DFT results

Task: estimate the r²SCAN+rVV10 result for a surface Ir atom (bonded to H and 9 Ir, and to Si of the adsorbate; 0.1 Å above the adsorbate-free surface's top heavy atom; one of 2 alike) beside reacted SiH2Cl2 (split into Cl2Si (on Ir) and 2 × H (on Ir)) on clean Ir(111) (coverage 0.98 × 10¹⁴ cm⁻²) (remark: other products may be lower).
Answer: bond length d(Ir-H) 1.69 Å, d_min(Ir–Ir) 2.70 Å, longest Ir–Ir bond 2.81 Å and bond length between surface Ir and adsorbate Si 2.29 Å